[transition-state theory on HSE06-D3(BJ)//r2SCAN+rVV10] α-cristobalite SiO2(101) with a single-silanol density of 4.9 nm⁻², reaction La-O-H* + SiH(NMe2)3 → La-O-SiH(NMe2)2* + HNMe2 (next cycle's ligand exchange; following O-H* + LaCp3 → O-La(C5H5)2* + CpH and then O-La(C5H5)2* + H2O → O-La(C5H5)(OH)* + CpH and then O-La(C5H5)(OH)* + H2O → O-La(OH)2* + CpH; the grafted La is bonded to two O and two OH of the surface), periodic cell with a 1.63 nm² cross section (remark: r2SCAN+rVV10 missed its lab check on barriers; a higher saddle may lie on the way; the reference surface relaxed to a lower form; the starting fragment isn't quite the equation's): decadic logarithm of the unimolecular rate constant (s⁻¹) for reaction of the adsorbed complex at 100 °C = 4.6, decadic logarithm of the unimolecular rate constant (s⁻¹) for reaction of the adsorbed complex at 200 °C = 6.3, decadic logarithm of the unimolecular rate constant (s⁻¹) for reaction of the adsorbed complex at 300 °C = 7.4, decadic logarithm of the unimolecular rate constant (s⁻¹) for reaction of the adsorbed complex at 400 °C = 8.2